DFT results

1. In2O3(111) (bixbyite phase, hydroxylated, 3.4 μ-OH/nm²) + 1.1 adsorbed HCl/nm², periodic surface cell, 1.78 nm² in area: r2SCAN+rVV10 (remark: a rebuilt layer, which a real surface needn't reach) mean Bader charge before modification of surface O bonded to 1 H of the added atoms -1.25 e, ⟨q_Bader⟩ after modification, surface O coordinated by 1 added H -1.24 e, average backbond length to In before the modification for surface O bound to 1 of the added H (intact backbonds only) 2.141 Å, avg. O-In back bond length, modified surface, intact bonds, surface O with 1 added H 2.333 Å
2. Cl_O in amorphous In-Ga-Zn-O (In:Ga:Zn = 2:1:1), O site originally coordinated by two Zn at 1.99 and 2.02 Å and two In at 2.15 and 2.17 Å: HSE06 (relaxed in HSE06) (remark: a learned potential made the glass; not checked against measurements; one site in one model) O vacancy filling energy relative to ½Cl2 (q = 0 empty, q = +1 filled, E_F at the CBM, negative if exothermic) -2.00 eV, O vacancy filling energy relative to ½Cl2 (q = +2 empty, q = +1 filled, E_F at the CBM, negative if exothermic) -2.62 eV
3. amorphous Si3N4 with 4.3 NH2 and 4.3 NH per nm², adsorbed atomic O, coverage 0.86 per nm²: r2SCAN on r2SCAN+rVV10 geometries (remark: one small patch, and a learned potential made the glass; the surface is metastable, as it has a lower form; a bond of the surface opens) vacuum-level shift upon adsorption (vs. the adsorbate-free surface) 0.32 eV
4. gas-phase reaction e + Si(CF3)F → Si(CF3)⁺ + F + 2e with rearrangement of the fragment ion: CCSD(T)//ωB97X-D3(BJ) (remark: not checked against measurements) thermochemical threshold E_th(0 K) 12.84 eV
5. gas-phase dissociative electron attachment e⁻ + Hdmpd → dmpd + H⁻, parent molecule: 2,4-dimethyl-1,3-pentadiene, dmpd: 2,4-dimethylpentadienyl radical: PBE0-D3(BJ)//ωB97X-D3(BJ) (remark: not checked against measurements) thermochemical threshold E_th(0 K) 2.78 eV
6. amorphous SiO2 with 4.1 OH per 100 Å² of surface, reaction O-H* + Ru(dmbd)(CO)3 → O-Ru(CO)3(dmbd·H)* (Ru(dmbd)(CO)3 = tricarbonyl(2,3-dimethylbutadiene)ruthenium) at a full inhibitor layer of butylphosphonic acid (bound by BuPO3H2 + OH* → PC4H10O3* + H2O; 3.4 per nm²), 1.45 nm² supercell, gas pressure 10 Pa: transition-state theory on optB88-vdW//r2SCAN+rVV10 (remark: not checked against measurements; from a constrained structure, not a true saddle; one patch of a glass that a learned potential made; the final products' energy is unknown; the slab has a lower form; with estimated vibrations) log₁₀ of the net reaction rate per surface site (s⁻¹) at 150 °C, side reactions ignored -53.5, log₁₀ of the net reaction rate per surface site (s⁻¹) at 250 °C, side reactions ignored -43.5, log₁₀ of the net reaction rate per surface site (s⁻¹) at 350 °C, side reactions ignored -36.6
7. CH3NCH adsorbed on TiN(100) exposing both N and Ti atoms: rev-vdW-DF2 (remark: this method missed its lab check) formation energy referenced to gas-phase CH4, NH3 and H2 2.51 eV
8. HfO2(-111) (monoclinic, clean surface), surface O atom (bonded to 3 Hf, and to Hf of the adsorbate; 0.5 Å below the adsorbate-free surface's top heavy atom; one of 2 alike) beside the adsorbed product of the step Hf(NEtMe)4 → Hf(NEtMe)3* + NEtMe*, surface coverage 0.76 nm⁻²: HSE06 ΔSCF on r2SCAN+rVV10 geometries (remark: its lab check passed, but had no case like this; the product may have lower forms) oxygen 1s ionisation energy referred to the adsorbate-free surface's vacuum level after calibration against a single measured line 535.50 eV, O 1s core-level shift with respect to the substrate line 0.02 eV
9. wurtzite GaN doped with 25% Sb on the cation sites, fully relaxed Ga36Sb12N48 supercell, one special quasi-random structure: DFT-PBEsol (remark: the same calculation in r2SCAN+rVV10 missed its lab check; the gap is narrow, which makes responses unsure) basal-plane high-frequency permittivity ε_∞,11, 3 ∥ c 9.32, electronic dielectric constant along [0001] 9.93
10. InGaZnO4 (amorphous, low density, 4.75 g/cm³), O atom (bonded to 2 Ga and 2 Zn; 3.78 Å from the defect) at interstitial H (charge +1; as a hydroxyl; nearest metals Ga at 2.4 Å, Ga at 2.6 Å, Zn at 2.7 Å, Zn at 2.9 Å and In at 3.2 Å): HSE06 on r2SCAN geometries (remark: such values missed their lab check; a learned potential made the glass) ¹⁷O quadrupolar coupling constant C_Q -3.25 MHz
11. layered hexagonal (held flat) GaN with Lu on 8.33% of the cation sites, clamped to the wurtzite phase's (0001) plane at -3% biaxial strain, one quasi-random Ga44Lu4N48 cell: DFT (LDA) (remark: not checked against measurements) a-axis lattice constant 3.099 Å, cell length c 5.831 Å
12. SiCl2N(CH3)2* ⟶ SiClN(CH3)2* + Cl* at the Ni-terminated (100) facet of δ-phase Ni2Si (lattice constants b < a < c): harmonic transition-state theory on r2SCAN+rVV10//rev-vdW-DF2 (remark: the same calculation in rev-vdW-DF2 missed its lab check on barriers) lg(k_fwd/s⁻¹) at 200 °C 11.3, lg(k_fwd/s⁻¹) at 300 °C 11.5, lg(k_fwd/s⁻¹) at 400 °C 11.7, log10 of the reverse rate constant in s⁻¹ at 300 °C, per site at unit coverages 9.0
13. protonolysis channel of the gas-phase WCl5 + (CH3)2NNH2 reaction leading to W(CH3N(CH3)NH)Cl4 + HCl: PBE0-D3(BJ)//ωB97X-D3(BJ) (remark: the same calculation in ωB97M-V missed its lab check on activation energies; strong spin-orbit coupling is left out) enthalpy barrier at 298 K with respect to the free reactants on the doublet potential energy surface -40.8 kJ/mol
14. neutral N atom interacting with a neutral Ne atom in vacuum, lowest-energy state found, with respect to the isolated atoms: scalar-relativistic LDA (remark: not checked against measurements) V(r = 1.3 Å) 4.920 eV, V(r = 1.4 Å) 3.961 eV, V(r = 1.5 Å) 3.385 eV, V(r = 1.6 Å) 2.234 eV, V(r = 1.8 Å) 0.926 eV, V(r = 2 Å) 0.347 eV
15. gas-phase dissociative ionization e⁻ + SiHEt3 → SiHEt2 + C2H5⁺ + 2 e⁻: ωB97M-V//ωB97X-D3(BJ) (remark: not checked against measurements) thermochemical threshold E_th(0 K) 11.77 eV
16. Si2N2O (space group Cmc2_1), interstitial H atom, total magnetic moment 0 μB for q = +1 and 1 μB for q = 0: hybrid DFT (HSE06) (remark: a lower electronic state was found; one charge is never the lowest (negative U); from an extrapolated curve; such values missed their lab check) Franck–Condon shift d_FC in charge state 0, from the geometry of charge state +1 3.07 eV
17. SiCl4 adsorbed on 4H-SiC(0001), with one H on each top Si atom, coverage 1.02 per nm², intact: RPA+rSE@PBEsol//r2SCAN+rVV10 (remark: not checked against measurements) adsorption energy, negative when adsorption is favourable -0.25 eV
18. monoclinic ZrO2, Re-for-Zr substitution, total magnetic moment 2 μB for q = +1 and 3 μB for q = 0: HSE06 + one-dimensional multiphonon theory (remark: a lower electronic state was found; from an extrapolated curve; other routes probably dominate; near or past the s-wave limit, so it only shows fast capture; depends on where the coupling is taken; such values missed their lab check badly, and real capture can be far faster) direct NMP electron capture cross section, 300 K, charge state +1 4.7e-15 cm², direct NMP electron capture cross section, 150 K, charge state +1 5.5e-15 cm², direct NMP electron capture cross section, 450 K, charge state +1 5e-15 cm², nonradiative electron capture coefficient at room temperature, direct multiphonon emission, for a center initially in charge state +1 3.2e-08 cm³/s, apparent activation energy for thermally activated electron capture, from σ_n(T) near 300 K, capture at charge +1 0.00 eV
19. wurtzite AlN with Ca on 16.7% of the cation sites and Sn on 16.7% of the cation sites, stress-free, one quasi-random Al32Ca8Sn8N48 cell, single domain: DFT (LDA) (remark: not checked against measurements) stiffness tensor element c11 278 GPa, stiffness tensor element c12 123 GPa, stiffness tensor element c13 107 GPa, stiffness tensor element c33 260 GPa, stiffness tensor element c44 77 GPa
20. gas-phase reaction HfI4 + Si(OOH)(OSiH3)3 → Hf(OOSi(OSiH3)3)I3 + HI, second reactant: a molecular model of a hydroperoxide; surface modeled: silica: ωB97X-D3(BJ) (remark: the new group bends back onto the metal, which a surface may not allow) length of the new hafnium–oxygen bond in the first reaction product 2.03 Å, Mayer bond order of the first product's new hafnium–oxygen bond 0.82, q_Hirshfeld(Hf) in product 1 0.48 e
21. added aluminum atom in densified amorphous SiO2, q = +1, E_F = E_g/2 above the VBM, average of the lowest-energy sites of all cells: DFT (r2SCAN) (remark: not checked against measurements; the glass is a bond-switching model) solution energy relative to bulk Al 0.61 eV, incorporation energy relative to an isolated Al atom -2.98 eV
22. Ru(0001) precovered with one monolayer of H in threefold fcc hollows, reaction SiMe3(NMe2) → C5H14NSi* + H* (by C-H scission; SiMe3(NMe2) = (dimethylamino)trimethylsilane), 1.01 nm² of surface per supercell: r2SCAN+rVV10 (remark: a structure isn't fully relaxed; the saddle may be that of another motion) d_TS(C–H) of the bond cleaved in the reaction 2.31 Å, lower bound on the magnitude of the imaginary vibrational frequency at the transition state 66 cm-1, ΔZPE‡ relative to the separated reactants -0.09 eV
23. gaseous BMe3(AsH3)⁺, doublet, cation of: (arsine)trimethylboron: ωB97X-D3(BJ) stockholder (Hirshfeld) charge on B 0.12 e, min. Hirshfeld charge per Me ligand 0.02 e, highest signed partial charge on one Me ligand (Hirshfeld partitioning) 0.28 e, Hirshfeld charge on the arsine ligand 0.57 e, spin population (Hirshfeld) of the boron atom 0.16, lowest net spin N_α − N_β on one Me ligand (Hirshfeld partitioning) 0.07
24. HfZrO4 (space group Pc), Sb on Hf's site, polar orthorhombic phase, Hf and Zr in alternate (001) planes, charge -2, spin 1/2, about C1 symmetry, nucleus: Zr with 7 O at 2.13 to 2.35 Å, with the most spin: hybrid DFT (HSE06) (remark: not checked against measurements; this charge is never the stable one; a lower, rearranged state exists; the sign means little, as η is near 1) ⁹¹Zr quadrupole coupling constant C_Q -24.6 MHz, asymmetry parameter of the electric-field-gradient (EFG) tensor 0.91